Computed values

- bare cubic TaN(100), distorted, surface Ta atom (bonded to 5 N, and to N of the adsorbate; 0.5 Å below the adsorbate-free surface's top heavy atom; one of 2 alike) beside intact adsorbed Sn(NMe2)4, coverage 0.65 per nm²: RPBE ΔSCF on r2SCAN+rVV10 geometries (remark: its lab check passed, but had no case like this; the thin slab distorts; the surface is metastable, as it has a lower form; the slab is probably too thin, so it may be 0.4 eV off; at best metastable, as a reacted form is lower) core-level Ta 4f7/2 binding-energy shift (relative to the substrate's own line) -0.16 eV
- bare W(110), Ta atom (bonded to 5 N, and to 3 W of the surface) of intact adsorbed Ta(NMe2)5, coverage 0.88 per nm²: r2SCAN ΔSCF on r2SCAN+rVV10 geometries (remark: not checked against measurements; partly dissociated, with a bond stretched by over 18%; at best metastable, as a reacted form is lower; less sure for a transition metal in a compound) core-level Ta 4f7/2 binding-energy shift (relative to Ta bonded to 5 N in gaseous Ta(NMe2)5, after adding the adsorbate-free surface's work function) -0.56 eV, initial-state part of the Ta 4f7/2 shift (relative to Ta bonded to 5 N in gaseous Ta(NMe2)5, after adding the adsorbate-free surface's work function) 2.12 eV, final-state (screening) part of the Ta 4f7/2 shift (relative to Ta bonded to 5 N in gaseous Ta(NMe2)5, after adding the adsorbate-free surface's work function) -2.68 eV